Computed values

Formula  Symmetry  System  Method  Result
orthorhombic Si2Se  #63  -  HSE06 hybrid DFT  HSE06 Fermi surface complexity factor for electrons 4.6; HSE06 electron effective mass along the lightest direction 0.14 m_0; largest principal electron effective mass (HSE06) 46.76 m_0; minimum vertical separation between the two lowest conduction bands near the CBM (HSE06) 0.67 eV; assured Fermi surface complexity factor for electrons from HSE06 4.6; assured HSE06 electron DOS effective mass 0.88 m_0
triclinic Ag2W2O7  #2  (0 1 0) surface plane  r2SCAN meta-GGA  surface formation energy 0.30 J/m^2